Compound, Space group, Case, Theory, Remark, Result
gas-phase dissociation MnCp(CO)(OH2)⁻ (in loosely held pieces) → Mn(CO)(OH2) + Cp⁻, -, -, ωB97M-V//ωB97X-D3(BJ), not checked against measurements; spin-contaminated, dissociation energy at 0 K 2.26 eV
amorphous InGaZnO4 with an amorphous SiO2 overlayer (model #2), -, added F atom (bonded to 1 Si at 1.64 Å and 1 In at 2.30 Å with an angle of 130°; 0.5 Å into the amorphous SiO2 from the interface) at an O vacancy with added F (charge +1; 0.5 Å into the amorphous SiO2 from the interface) in a stack, HSE06 ΔSCF, atoms' shifts narrowly missed their lab check; one small model of the interface; includes a wider rearrangement of the stack, "core-level F 1s binding energy (from the valence band maximum of amorphous InGaZnO4, calibrated to one measured line) 685.43 eV"
Pd at the (20-21)[1-210] symmetric tilt grain boundary in hcp Ru, -, one solute atom per 0.72 nm², DFT (r2SCAN), not checked against measurements; the host has moments that may be an artifact, free-surface segregation energy from a substitutional site in bulk Ru (negative if bound) (solute at its most stable site on either fracture surface) -1.13 eV
"gallium zinc oxide (amorphous, 5 Ga per 1 Zn)", -, "Ga atom (with a share of the trapped electrons; neighbours O at 1.80, 1.90 and 1.96 Å; nearest metal Ga at 2.35 Å; 1.77 Å from the defect) at an O vacancy holding one H (charge -1; as H on metal; the missing O was bonded to 3 Ga; nearest metals Ga at 1.8 Å, Ga at 1.8 Å, Ga at 1.9 Å, Zn at 3.6 Å and Ga at 3.6 Å)", HSE06 on r2SCAN geometries, such values missed their lab check; a learned potential made the glass; metals trap two of the electrons, quadrupole coupling C_Q of ⁷¹Ga -28.7 MHz; field-gradient asymmetry η 0.59
"tetragonal ZrO2 (P42/nmc) doped with nitrogen on 3.12% of the anion sites, charge-balanced by oxygen vacancies on 1.56% of the O sites", -, "epitaxially matched to polar-phase (111) at -2% in-plane biaxial strain, oriented to minimize its own energy, Zr32O61N2 cell", r2SCAN+rVV10, this method missed its lab check, energy relative to the polar Pca21 film -9.4 meV per formula unit
bare Ni(111) surface, -, "ordered monolayer of the carboxylic acid C13H10O2 (R-COOH → RCOO* + ½ H2, R = biphenyl-4-yl), 1-molecule cell, 3.21 molecules/nm²", rev-vdW-DF2, not checked against measurements; uncertain by about 0.2 μB, change in the ferromagnetic slab's spin moment on coating 0.1 μB per molecule
4H-SiC, P63mc, "Ga on Si's site next to Si on C's site, 4H polytype, charge 0, Cs symmetry, local vibrational mode: the 2nd highest of 2, in a phonon gap", RPBE at r2SCAN's lattice, "its lab check passed, but had no case like this", harmonic wavenumber 649 cm-1
clean TiN(100) surface, -, "Si atom (bonded to 3 H and N, and to N of the surface) of intact adsorbed SiH3(NMe2), 0.86 nm⁻² coverage", RPBE ΔSCF on r2SCAN+rVV10 geometries, not checked against measurements, "core-level Si 2p3/2 binding-energy shift (relative to Si bonded to 3 H and N in gaseous SiH3(NMe2), after adding the adsorbate-free surface's work function) -2.48 eV"
amorphous phase of In-Ga-Zn-O with 2:1:2 cation stoichiometry, -, "O atom (of a hydroxyl; neighbours Zn at 1.97 Å (which has 4 O), In at 2.10 Å (5 O); H at 0.974 Å; 0.97 Å from the defect) at an O vacancy holding two H (charge +2; as one H on metal and a hydroxyl; the missing O was bonded to 3 In and 1 Zn; nearest metals Zn at 1.9 Å, In at 2.1 Å, In at 2.2 Å, Ga at 3.7 Å and In at 3.8 Å)", DFT (r2SCAN), "such values missed their lab check; a learned potential made the glass; the sign means little, as η is near 1", quadrupole coupling C_Q of ¹⁷O 6.36 MHz; field-gradient asymmetry η 0.94
pristine RuO2(110), -, "ordered monolayer of the carboxylic acid C9H18O2 (R-COOH → RCOO* + H*, R = octyl, H* on a surface anion), 1-molecule cell, 2.55 molecules/nm²", r2SCAN+rVV10 on rev-vdW-DF2 geometries, not checked against measurements; r2SCAN+rVV10's magnetism here may be an artefact, work function of the uncoated surface 5.61 eV
bilayer of PtSSe (Se-Pt-S from the bottom) on H-MoTe2 in AbA AcB stacking, -, "stacking written from the bottom layer up, anion sites capitalized, lattice mismatch fully accommodated by strain", optB86b-vdW, not checked against measurements, electrostatic potential step (vacuum above minus below) -803.1 mV
elementary step SiH3Cl* → SiH2Cl* + H* on tetragonal MoSi2(112) (Si termination) with PF3 pre-adsorbed at 4.0 per nm², -, in-plane cell area 1.24 nm², RPBE//rev-vdW-DF2, the layer has a lower arrangement that the search missed; the search may have missed a lower arrangement of the layer, "energy of the transition state relative to the gas-phase reactant 0.97 eV; energy of the transition state less that on the clean surface, both relative to the gas 0.49 eV"
ZnInGaO4, "R3m, #160", "Mg atom occupying a Zn lattice site (Mg_Zn), modeled as ordered, uncharged defects at 1E20/cm³", PBEsol (partly with r2SCAN force constants) + T-matrix and Boltzmann transport, "the same calculation in r2SCAN missed its lab check; the real, disordered material conducts heat much less well", mean phonon-defect scattering rate from the force-constant change alone (0.5 THz) 0.00030 ns⁻¹; mean phonon-defect scattering rate from the force-constant change alone (1 THz) 0.0060 ns⁻¹; mean phonon-defect scattering rate from the force-constant change alone (1.5 THz) 0.049 ns⁻¹
"indium gallium oxide (amorphous, 1 In per 2 Ga)", -, "O atom (bonded to 3 In and 1 Ga; 3.03 Å from the defect) at an O vacancy (charge +2; the missing O was bonded to 2 In and 1 Ga; nearest metals Ga at 2.2 Å, In at 2.5 Å, Ga at 2.5 Å, In at 2.9 Å and In at 3.5 Å)", DFT (r2SCAN), "not checked against measurements; a learned potential made the glass; without the cell's charged background, about 0.2 eV higher per unit of positive charge; with the core hole its sign may differ", initial-state O 1s binding-energy shift (relative to its element's mean in the defect-free film) 0.23 eV; initial-state O 1s binding-energy shift (relative to the same atom without the defect) -0.21 eV
orthorhombic perovskite PbZrO3, "Pbam, #55", C at an interstitial site (C_i), r2SCAN with HSE06 band edges, a lower state may be missing; such peaks were too low in GaN, emission peak if radiative (hole capture at charge -2) 1.72 eV
encounter complex in the gas-phase protolytic reaction of WO(NH2)3Cl with NH3 yielding WO(NH2)4 and HCl, -, S = 0, r2SCAN-D4//ωB97X-D3(BJ), not checked against measurements, enthalpy at 298 K relative to the separated reactants -38.2 kJ/mol